DFT results

## Ni$_{2}$SiO$_{4}$ [Fd$\bar{3}$m, No. 227], biaxial ε$_{∥}$ = +3%, (111) plane
r²SCAN results
magnetic moment: 0.57 μB/atom

## CaMnF$_{6}$ [R$\bar{3}$, No. 148], biaxial ε$_{∥}$ = +0.5%, (0001) plane
r2SCAN+rVV10 results
remark: doubtful: it relaxed to a cell whose proportions differ from the given one's by over 8%
magnetic moment: 0.38 μB/atom

## MgCoGa [I4mm, No. 107]
r²SCAN results
magnetic moment: 0.23 μB/atom

## Ca$_{2}$EuLa$_{3}$Zn$_{3}$In$_{3}$ [Imm2, No. 44]
r²SCAN results
magnetic moment: 0.61 μB/atom